First-principles data

At the DFT-r2SCAN level, Sr$_2$IrSi(0001) surface in #160 shows a surface energy of 0.3 J/m2.

According to DFT-r2SCAN, the (2-1-11) surface of Ti6O in P-31m has a surface energy of 2.0 J/m2.

At the DFT-r2SCAN level, the (010) surface of Li16Ta15PO48 in Cm (remark: perhaps lowered by a distortion) shows a surface energy of 0.6 J/m2.

According to DFT-r2SCAN, ScAlN$_2$(100) surface in #26 has a surface energy of 1.9 J/m2.

According to r2SCAN+rVV10, alpha-NbPt$_3$(001) surface has a surface energy of 2.3 J/m2.

At the DFT-r2SCAN level, the (111) surface of NiRh3 in I4/mmm shows a surface energy of 2.4 J/m2.

At the DFT-r2SCAN level, LaRh$_5$Si$_2$(121) surface in #71 shows a surface energy of 1.7 J/m2.

At the r2SCAN+rVV10 level, CaB$_2$C$_2$(103) surface in #140 shows a surface energy of 1.7 J/m2.

According to DFT-r2SCAN, Nd$_4$Cu$_2$O$_7$(201) surface in #12 (alternative termination) (remark: may be polar) has a surface energy of 1.2 J/m2.

At the DFT-r2SCAN level, the (101) surface of LaPdGa in Pnma shows a surface energy of 0.9 J/m2.

At the DFT-r2SCAN level, Ir$_2$TaGa(102) surface in #123 shows a surface energy of 2.2 J/m2.

According to r2SCAN+rVV10, the (110) face of KSH (potassium hydrogen sulfide) in #11 has a surface energy of 0.2 J/m2.

According to DFT-r2SCAN, IrSi$_{64}$(01-12) surface in #166 has a surface energy of 1.5 J/m2.

At the DFT-r2SCAN level, TiTaN$_2$(001) surface in #123 shows a surface energy of 1.5 J/m2.

According to DFT-r2SCAN, Cu$_{12}$VAs$_3$S$_{16}$(10-10) surface in #161 (remark: may be polar) has a surface energy of 0.4 J/m2.

At the DFT-r2SCAN level, monoclinic lanthanum phosphate(031) surface shows a surface energy of 0.7 J/m2.

At the DFT-r2SCAN level, Fe$_7$Co$_2$(11-20) surface in #164 shows a surface energy of 2.6 J/m2.

According to r2SCAN+rVV10, the (0001) surface of T2-MgAl2C2 in P-3m1 has a surface energy of 1.5 J/m2.

According to r2SCAN+rVV10, HgZn$_3$Se$_4$(110) surface in #31 has a surface energy of 0.4 J/m2.

At the DFT-r2SCAN level, NbSi$_{15}$B$_8$P$_8$(20-1) surface in #5 (remark: may be polar) shows a surface energy of 1.6 J/m2.

At the DFT-r2SCAN level, tetragonal double perovskite Sr$_2$GaSbO$_6$(103) surface (remark: may be polar) shows a surface energy of 1.4 J/m2.

According to DFT-r2SCAN, the (100) surface of Ti5Te in C2/m has a surface energy of 1.4 J/m2.

At the r2SCAN+rVV10 level, the (331) surface of TiV2O4 in Fd-3m shows a surface energy of 2.0 J/m2.

At the r2SCAN+rVV10 level, Sr$_2$(O$_2$)F$_2$(001) surface in #12 shows a surface energy of 0.5 J/m2.

According to DFT-r2SCAN, the (010) surface of Ca3TeO6 in P21/c has a surface energy of 1.4 J/m2.

At the DFT-r2SCAN level, the (011) face of NbO$_2$ (niobium dioxide) in #14 shows a surface energy of 1.1 J/m2.

According to DFT-r2SCAN, scheelite-type calcium molybdate(114) surface has a surface energy of 0.7 J/m2.

At the DFT-r2SCAN level, ErPdGa$_2$(010) surface in #63 shows a surface energy of 1.3 J/m2.

At the DFT-r2SCAN level, Ba$_8$Pt$_7$ZrTe$_8$O$_{48}$(0001) surface in #149 (remark: may be polar) shows a surface energy of 1.8 J/m2.

At the DFT-r2SCAN level, CaPdAs(201) surface in #62 (remark: perhaps lowered by a distortion) shows a surface energy of 0.8 J/m2.

At the DFT-PBEsol level, Ni$_7$PdSi$_8$(110) surface in #2 (without spin polarization) shows a surface energy of 2.0 J/m2.

According to DFT-r2SCAN, the (10-10) face of Zn$_2$SnO$_4$ (zinc orthostannate) in #148 has a surface energy of 0.8 J/m2.